BaCoCm2S5 (space group I4/mcm, no. 140) by r2SCAN => electron mass (in the ab plane) 1.9 m_e, electron mass (along c) 0.54 m_e
In3Nb2Sc4N3 (space group C2/c, no. 15) by r2SCAN => electrons per atom (filled shells, In 5p) 2.3, band centre from the Fermi level (filled shells, In 5p) -2.69 eV, electrons per atom (filled shells, N 2p) 4.1, band centre from the Fermi level (filled shells, N 2p) -5.06 eV
Ca2Rb3Br7 (space group I4/mmm, no. 139) by r²SCAN+rVV10 => electron mass (in the ab plane) 0.39 m_e, electron mass (along c) 0.41 m_e
AlZn2NiLa (space group Imm2, no. 44) by r2SCAN => resistivity times mean free path along worst axis 16.7 ×10⁻¹⁶ Ω m²
TaCaBaN3 (space group Cmcm, no. 63) by r²SCAN with spin–orbit coupling => valence spin splitting 0.00 meV, valence spin splitting coefficient α 0.00 eV Å, conduction spin splitting 0.00 meV, conduction spin splitting coefficient α 0.00 eV Å
Ru2TmGe2 (space group I4/mmm, no. 139) by r2SCAN => quadrupole coupling size (Ge) 29.0 MHz, highest NQR line (Ge) 4.83 MHz
Ga2NiY (space group Cmcm, no. 63) by r2SCAN => electrons per atom (filled shells, Y 4d) 2.1, band centre from the Fermi level (filled shells, Y 4d) -2.44 eV, electrons per atom (filled shells, Ni 3d) 8.8, band centre from the Fermi level (filled shells, Ni 3d) -2.01 eV, electrons per atom (filled shells, Ga 4s) 1.1, band centre from the Fermi level (filled shells, Ga 4s) -6.66 eV
Hg2TaF6 (space group Cmmm) by r²SCAN+rVV10 => volume 16.4 Å³/atom
MgC2 (space group P42/mnm, no. 136) by r2SCAN => mean Bader basin volume (Mg) 5.7 Å³, mean Bader basin volume (C) 16.3 Å³
GaCuAu2 (space group Fm-3m, no. 225) by r2SCAN => states at Fermi level with spin-orbit coupling 0.27 per eV per atom
ZnCu3Sc4 (space group Pmmm, no. 47) by r2SCAN => absorption of a small sphere in water (400 to 700 nm) 23 μm²/μm³, absorption of a small sphere in water (700 to 1350 nm) 10 μm²/μm³
CaRhB (space group P4/nmm) by r²SCAN+rVV10 => unscreened plasma energy of free electrons 1.87 eV, least unscreened plasma energy over polarisations 1.57 eV, lowest plasmon 9.59 eV, plasmonic quality −ε1/ε2 at 633 nm 0.18, sunlight absorbed by an opaque piece 48 %, daylight through a 10 nm film 45 %